First-principles data

[transition-state theory on rev-vdW-DF2 on r²SCAN+rVV10 geometries] a-SiO2 with a low mass density, one He atom (remark: not checked against measurements; the glass is a bond-switching model; may be far too high, as there is hardly a barrier; uncertain by an order of magnitude or more; a real film may be far more permeable; in some cells what the saddle joins is unconfirmed, or the top is approximate, as no saddle converged): log₁₀[P/(mol m⁻¹ s⁻¹ Pa⁻¹)] for the dilute gas at 25 °C, 5-cell median = -12.2, log₁₀[P/(mol m⁻¹ s⁻¹ Pa⁻¹)] for the dilute gas at 200 °C, 5-cell median = -12.3, log₁₀[P/(mol m⁻¹ s⁻¹ Pa⁻¹)] for the dilute gas at 400 °C, 5-cell median = -12.3, log₁₀[P/(mol m⁻¹ s⁻¹ Pa⁻¹)] for the dilute gas at 900 °C, 5-cell median = -12.2
[transition-state theory on r²SCAN+rVV10] porous OSG low-k dielectric (SiCOH) with Si:CH3 = 3:2 (represented by Si27C18O45H54), one HF molecule, closest guest–host pair F···H at 2.40 Å, in one cell's bottleneck centred 2.25 Å from the nearest atom of the glass without the guest (remark: not checked against measurements; the glass is a bond-switching model; the top is approximate, as no saddle converged; uncertain by an order of magnitude or more; a real film may be far more permeable): common logarithm of that cell's permeation coefficient in mol/(m s Pa) for a dilute gas at 200 °C = -10.6, common logarithm of that cell's permeation coefficient in mol/(m s Pa) for a dilute gas at 400 °C = -11.3